Computed values

At the DFT-r2SCAN level, LaAu2Ge2 in I4/mmm shows a La 5d partial density of states at the Fermi level per eV per La atom of 0.37, a La 4f partial density of states at the Fermi level per eV per La atom of 0.11, an Au 5d partial density of states at the Fermi level per eV per Au atom of 0.080, a Ge 4s partial density of states at the Fermi level per eV per Ge atom of 0.034 and a Ge 4p partial density of states at the Fermi level per eV per Ge atom of 0.25.
At the DFT-r2SCAN level, Ag9 Ca3 La2 in No. 21 shows a mean Bader effective charge QB of Ca of 1.28 e, a mean Bader effective charge QB of La of 1.51 e and a mean Bader effective charge QB of Ag of -0.76 e.
According to r2SCAN+rVV10, Cl1 S4 U1 in No. 2 has a largest spin magnetic moment in an atom-centered sphere of 1.24 μB.
At the DFT-r2SCAN level, Ru1 Si1 Ta1 in No. 62 shows an optical reflectivity R at 450 nm of 52 %, an optical reflectivity R at 550 nm of 53 %, an optical reflectivity R at 633 nm of 53 % and an optical reflectivity R at 650 nm of 53 %.